compound; system; theory; remark; ⁷¹Ga quadrupole coupling C_Q (eQV_zz/h) [MHz]
InGaZnO4 with an amorphous structure; "Ga atom (bonded to 5 O; 3.71 Å from the defect) at interstitial H (charge -1; as H on metal; nearest metals Zn at 1.7 Å, Zn at 1.7 Å, In at 2.6 Å, Ga at 3.3 Å and Zn at 3.3 Å)"; HSE06 on r²SCAN geometries; "such values missed their lab check; a learned potential made the glass; usually not the lowest form at this charge"; 10.1